First-principles data

AgEuF4 [I41/amd], (101) surface plane by r2SCAN meta-GGA → γ_surf 0.54 J/m^2
MgAgBi [F-43m], (110) surface by r2SCAN+rVV10 → γ_surf 0.72 J/m^2
Ga3MnMg2 [Cmcm], (111) surface plane by r2SCAN meta-GGA → γ_surf 0.94 J/m^2
TiBi2O5 [Cmc21], (010) surface plane by r2SCAN+rVV10 → γ_surf 0.89 J/m^2
Ti10CoAs5 [I422], (301) surface by r2SCAN meta-GGA → γ_surf 1.85 J/m^2
In2CuPd3Mn2 [R3m], (11-20) surface plane by r2SCAN meta-GGA → γ_surf 1.21 J/m^2
ScRhTe [F-43m], (331) surface by r2SCAN+rVV10 (remark: may be polar) → γ_surf 1.49 J/m^2
Ti2GdNaO6 [Pmn21], (100) surface plane by r2SCAN+U → γ_surf 1.27 J/m^2
AlSiCN [P3m1], (01-13) surface plane by r2SCAN meta-GGA (remark: may be polar) → γ_surf 3.05 J/m^2
SnRhNb half-Heusler, (110) surface plane by r2SCAN meta-GGA → γ_surf 2.09 J/m^2
AgPF6 [Fm-3m], (320) surface plane by r2SCAN meta-GGA (remark: perhaps lowered by a distortion) → γ_surf 0.16 J/m^2
Sn8FePr4 [Pmm2], (113) surface plane by r2SCAN meta-GGA → γ_surf 0.84 J/m^2